{"formula": "ErCoSb", "sg": "F-43m", "xc": "r2SCAN", "mass density [g cm⁻³]": 9.16, "energy above the convex hull of competing phases [meV per atom]": 272, "DOS(E_F) [per eV per atom]": 0.94}